Simulation summary

According to DFT-HSE06, the tantalum interstitial in cubic ordered Mg0.75Cd0.25Te (#215) (chemically ordered alloy) has a Ta–Te nearest-neighbour bond length for charge +3 of 2.96 Å, a Ta–Te nearest-neighbour bond length for charge +2 of 3.04 Å, a Ta–Cd nearest-neighbour bond length for charge +1 of 2.80 Å, a Ta–Te nearest-neighbour bond length for charge 0 of 2.78 Å and a Ta–Te nearest-neighbour bond length for charge -1 of 2.77 Å.